non-crystalline InGaZnO4, O atom (neighbours Ga at 1.83 Å (which has 4 O), Zn at 2.06 Å (5 O), In at 2.12 Å (5 O), Zn at 2.14 Å (5 O)), melt-quench model no. 5, without defects, 1 eV smearing, energy calibration from the experimental ZnO peak position | r²SCAN with a full core hole (remark: such values missed their lab check; a learned potential made the glass) | oxygen K-edge photoabsorption onset (defined by σ reaching 0.25 Mb): 532.55 eV | O K-edge XAS centroid (528–548 eV): 538.63 eV | position of the 1st of 2 absorption peaks at the O K edge: 535.5 eV | hν at the 2nd of 2 O K-edge absorption maxima: 544.0 eV